DFT results

Task: estimate the r2SCAN result for a disordered solid solution of GaN0.929As0.071 (P63mc).
Answer: mean nearest neighbour distances (Ga–N) 1.97 Å and mean nearest neighbour distances (Ga–As) 2.27 Å

Task: estimate the r2SCAN result for a disordered solid solution of Cu3Sb0.5Fe0.5S4 (I-42m).
Answer: mean nearest neighbour distances (Sb–S) 2.43 Å and mean nearest neighbour distances (Fe–S) 2.25 Å

Q: What does r2SCAN+rVV10 give for a disordered solid solution of In0.233Y0.767Te (Fm-3m)?
A: The mean nearest neighbour distances (In–Te) is 3.19 Å and the mean nearest neighbour distances (Y–Te) is 3.10 Å.

Q: What does r2SCAN give for a disordered solid solution of Ga0.75Fe0.25N (F-43m)?
A: The mean nearest neighbour distances (Ga–N) is 1.95 Å and the mean nearest neighbour distances (Fe–N) is 1.96 Å.

Q: What does r2SCAN give for a random alloy of Mn0.5Sc0.5Pd (P4/mmm)?
A: The mean nearest neighbour distances (Mn–Mn) is 3.18 Å, the mean nearest neighbour distances (Mn–Sc) is 3.17 Å, the mean nearest neighbour distances (Mn–Pd) is 2.78 Å, the mean nearest neighbour distances (Sc–Sc) is 3.30 Å and the mean nearest neighbour distances (Sc–Pd) is 2.78 Å.

Q: What does r2SCAN+rVV10 give for a disordered solid solution of (Bi0.75In0.25)2Se3 (R-3m)?
A: The mean nearest neighbour distances (Bi–Se) is 2.96 Å and the mean nearest neighbour distances (In–Se) is 2.82 Å.

Task: estimate the r2SCAN+rVV10 result for a disordered solid solution of TeS (S content 37.3%) (P3121).
Answer: mean nearest neighbour distances (Te–Te) 2.81 Å, mean nearest neighbour distances (Te–S) 2.48 Å and mean nearest neighbour distances (S–S) 2.07 Å

Task: estimate the r2SCAN+rVV10 result for a disordered solid solution of Pb0.233La0.767S (Fm-3m).
Answer: mean nearest neighbour distances (Pb–S) 2.96 Å and mean nearest neighbour distances (La–S) 2.95 Å

Task: estimate the r2SCAN result for a disordered solid solution of CaFe3CuAl8 (I4/mmm).
Answer: mean nearest neighbour distances (Fe–Fe) 2.50 Å, mean nearest neighbour distances (Fe–Cu) 2.56 Å, mean nearest neighbour distances (Fe–Al) 2.59 Å, mean nearest neighbour distances (Cu–Cu) 2.52 Å and mean nearest neighbour distances (Cu–Al) 2.62 Å

Task: estimate the r2SCAN result for a disordered solid solution of LaPd0.25Ni0.75Ge2 (Cmcm).
Answer: mean nearest neighbour distances (Pd–Ge) 2.52 Å and mean nearest neighbour distances (Ni–Ge) 2.41 Å

Q: What does r2SCAN give for a disordered solid solution of La(Rh0.25Co0.75)2Ge2 (I4/mmm)?
A: The mean nearest neighbour distances (Rh–Ge) is 2.45 Å and the mean nearest neighbour distances (Co–Ge) is 2.37 Å.

Q: What does r2SCAN+rVV10 give for a random alloy of Sc2Te2.25S0.75 (Fddd)?
A: The mean nearest neighbour distances (Sc–Te) is 2.90 Å and the mean nearest neighbour distances (Sc–S) is 2.64 Å.

Q: What does r2SCAN give for a disordered solid solution of Ge0.722Si2.278N4 (P63/m)?
A: The mean nearest neighbour distances (Ge–N) is 1.83 Å and the mean nearest neighbour distances (Si–N) is 1.74 Å.

Q: What does r2SCAN give for a disordered solid solution of Ti0.25Zr0.75Si2 (Cmcm)?
A: The mean nearest neighbour distances (Ti–Si) is 2.74 Å and the mean nearest neighbour distances (Zr–Si) is 2.79 Å.

Task: estimate the r2SCAN result for a disordered solid solution of HfN0.733C0.267 (Fm-3m).
Answer: mean nearest neighbour distances (Hf–N) 2.28 Å and mean nearest neighbour distances (Hf–C) 2.26 Å

Task: estimate the r2SCAN+U result for a disordered solid solution of LuNi0.5Fe0.5O3 (Pnma).
Answer: mean nearest neighbour distances (Ni–O) 1.99 Å and mean nearest neighbour distances (Fe–O) 1.99 Å